DFT results

With SG4, we obtain for In<sub>3</sub>Al<sub>3</sub>Sb<sub>2</sub>As<sub>4</sub> in P3m1 (biaxially strained by -3% in the (11-20) plane) a strain energy E<sub>s</sub> of 17.31 meV atom⁻¹ and a mean in-plane normal stress in the tension-positive convention of -3.360 GPa.